## AgCuLa2, (110)-cut slab, about 8 Å thick, with gold in place of the outermost silver
optB88-vdW results
remark: doubtful
D(E) averaged from about 0.2 eV below to about 0.2 eV above EF: 1.123 states/eV per atom